Computed values

Ta3Al5 in Cmmm was studied in PBEsol, where its Debye characteristic temperature from elastic data equals 381.5 K.
Gd2AsO2 in I4/mmm was studied in PBEsol, where its theoretical bandgap equals 0.00 eV.
Ag2CuSbSe4 in I-42m was studied in r2SCAN+D4, where its cell volume per atom equals 25.4 Å^3/atom.
ScAlBi2O6 in Cm was studied in MACE-MPA-0 (machine-learned potential), where its formation energy per atom equals -2.35 eV atom⁻¹.